Simulation summary

mBEEF run on Zr3HfTi2Ge2P [Amm2] finished: V/N = 17.8 Å3/atom
SevenNet-0 (machine-learned potential) run on RhAg2F8 [C2/m] finished: V/N = 15.2 Å3/atom